Simulation summary

[HSE06] Sb3TeSe3 (space group I-43m, cubic): computed band gap with spin-orbit coupling = 0.00 eV